With r²SCAN, we obtain for Cd on In's site in zinc-blende InP in F-43m (charge -1) an average Bader charge of 4 P atoms 2.5 Å from the defect center of -0.81 e and an average Bader charge of 11 In atoms 4.2 Å from the defect center of 0.82 e.